{"formula": "Sr₃Ca₃SiS₈", "sg": "R-3m, #166", "xc": "PBEsol", "bulk modulus [GPa]": 54}
{"formula": "Sr2AlVO6", "sg": "Fm-3m", "xc": "PBEsol", "bulk modulus [GPa]": 185}
{"formula": "Ba₃SrMg₄", "sg": "Im-3m, #229", "xc": "HSE06", "bulk modulus [GPa]": 17}
{"formula": "HfNb₂Se₅Te", "sg": "Cm, #8", "xc": "rVV10", "bulk modulus [GPa]": 39}
{"formula": "MgRu₂Al₃", "sg": "P4/mmm, #123", "xc": "HSE06", "bulk modulus [GPa]": 127}
{"formula": "Zr₂PtH₂", "sg": "I4/mmm, #139", "xc": "SevenNet-0 (machine-learned potential)", "bulk modulus [GPa]": 151}
{"formula": "Ta₂VN₃", "sg": "P-62c, #190", "xc": "HSE06", "bulk modulus [GPa]": 322}
{"formula": "InAlPSb", "sg": "Pmc2₁, #26", "xc": "PET-OMat-S (machine-learned potential)", "bulk modulus [GPa]": 53}
{"formula": "Co₂WAl", "sg": "P4/mmm, #123", "xc": "LDA", "bulk modulus [GPa]": 264}
{"formula": "Mg₃Hf₄Zr₂N₃", "sg": "P-1, #2", "xc": "PET-OMAD-S (machine-learned potential)", "bulk modulus [GPa]": 101}
{"formula": "Sr2BeP2", "sg": "Cmc21", "xc": "PBEsol", "bulk modulus [GPa]": 49}
{"formula": "Sc₂SnSb", "sg": "R-3m, #166", "xc": "LDA", "bulk modulus [GPa]": 73}